C_Si + H near the SiO₂/Si(001) interface (model 3), 3.6 Å deep in Si, measured from interface 1 / hybrid DFT (HSE06) (remark: one site in one model; shallow levels aren't counted) / stable charge state at the Si VBM 0.00 e / q at E_F = E_CBM of Si -1 e